Crystal; System; Theory; E_vac − EF [eV]
Ba3Pd3Cu; slab model of the (001) surface, thickness t ≈ 15 Å (ordered-cell indices); r²SCAN; 2.4